First-principles data

Calculations on an isolated Cu adatom at the A step of stepped Rh(111) (square microfacet) with transition-state theory on RPBE with PBEsol's prefactor (remark: the same calculation in r2SCAN+rVV10 missed its lab check on barriers) yield a per-path rate constant for adatom hopping on the terrace at 25 °C of 4.4e+10 s⁻¹ and a per-path rate constant for adatom hopping on the terrace at 100 °C of 9.4e+10 s⁻¹.

With transition-state theory on r2SCAN+rVV10, we obtain for a single W adatom at a close-packed step of Mo(110) (remark: this method missed its lab check on barriers; the slab's magnetism may be an artefact) a per-path rate constant for adatom hopping on the terrace at 25 °C of 0.48 s⁻¹, a per-path rate constant for adatom hopping on the terrace at 100 °C of 160 s⁻¹, a per-path rate constant for adatom hopping on the terrace at 250 °C of 110000 s⁻¹ and a per-path rate constant for adatom hopping on the terrace at 400 °C of 4.4e+06 s⁻¹.